Simulation summary

Formula & Symmetry & Case & Theory & Remark & Result \\
\hline
β-trisilicon tetranitride & - & point defect V(Si), charge -1, spin 1/2, about C1 symmetry, nucleus: N with 3 Si at 1.73 to 1.75 Å, 2.85 Å from the atom with the most spin & r2SCAN on HSE06 geometries & in a test radical the isotropic part was over 25% off the all-electron value & isotropic ¹⁴N hyperfine coupling a 3.13 MHz; axial ¹⁴N hyperfine coupling b (A∥ = a + 2b) 1.47 MHz \\
wurtzite AlN & P63mc & interstitial H next to interstitial H, charge -1, spin 1/2, about C3v symmetry, nucleus: N with 4 Al at 1.88 to 1.90 Å, 2.36 Å from the atom with the most spin, mean of 3 alike & PBEsol on HSE06 geometries & this charge is never the stable one & isotropic ¹⁴N hyperfine coupling a 5.37 MHz; axial ¹⁴N hyperfine coupling b (A∥ = a + 2b) 2.41 MHz; quadrupole coupling eQVzz/h of ¹⁴N 0.10 MHz; net spin on the atom (in its Voronoi cell) 0.045 electrons \\
gallium mononitride & - & V(Ga)–Ge(Ga) center, charge +1, spin 3/2, about C1 symmetry, nucleus: N with 3 Ga at 1.92 to 1.94 Å, 3.6 Å from the atom with the most spin, mean of 2 alike & DD-PBE0 on HSE06 geometries & the ground state is unsure & isotropic ¹⁴N hyperfine coupling a 10.8 MHz; axial ¹⁴N hyperfine coupling b (A∥ = a + 2b) 12.6 MHz; quadrupole coupling eQVzz/h of ¹⁴N 4.11 MHz; net spin on the atom (in its Voronoi cell) 0.834 electrons \\
disilicon dinitride oxide & Cmc2₁ & V(O)–V(O) center, charge +1, spin 1/2, about Cs symmetry, nucleus: N with 3 Si at 1.69 to 1.75 Å, 1.69 Å from the atom with the most spin, mean of 2 alike & PBEsol on HSE06 geometries & this charge is never the stable one & isotropic ¹⁴N hyperfine coupling a 11.1 MHz; axial ¹⁴N hyperfine coupling b (A∥ = a + 2b) 2.77 MHz; quadrupole coupling eQVzz/h of ¹⁴N -1.78 MHz; net spin on the atom (in its Voronoi cell) 0.055 electrons \\
h-BN & P63/mmc & vacancy of N next to interstitial H, at the measured lattice, charge -1, spin 1/2, about Cs symmetry, nucleus: N with 3 B at 1.45 to 1.58 Å, 1.58 Å from the atom with the most spin, mean of 2 alike & DD-PBE0 on HSE06 geometries & - & isotropic ¹⁴N hyperfine coupling a -2.97 MHz; axial ¹⁴N hyperfine coupling b (A∥ = a + 2b) 0.35 MHz; quadrupole coupling eQVzz/h of ¹⁴N 0.80 MHz; net spin on the atom (in its Voronoi cell) 0.005 electrons \\
rutile tin(IV) oxide & P4₂/mnm & point defect N(O), charge +3, spin 1, about C1 symmetry, nucleus: N with 1 O at 1.27 Å and 1 Sn at 2.22 Å, part of the defect and with the most spin & r2SCAN on HSE06 geometries & this charge is never the stable one; in a test radical the isotropic part was over 25% off the all-electron value & isotropic ¹⁴N hyperfine coupling a 46.9 MHz; axial ¹⁴N hyperfine coupling b (A∥ = a + 2b) -18.1 MHz \\